When Sr3InRhO6 (No. 167) is calculated with r²SCAN shifted to the HSE06 gap, the n_∞ is 2.07, the electronic dielectric constant is 4.30, the real refractive index (589 nm) is 2.13, the optical birefringence (λ → ∞) is 0.137, the birefringence Δn at 589 nm is 0.158 and the Abbe number is 26. When Mn2IBrCl2 (No. 160) is calculated with r²SCAN+U+rVV10, the unsigned on-site spin magnetic moment (Mn, w/ SOC) is 4.51 μ_B.